Within r2SCAN+rVV10, PtTaSe4 in C2/m, No. 12 is found to have a density of states within about 0.2 eV of the Fermi level of 0.518 states/eV per atom.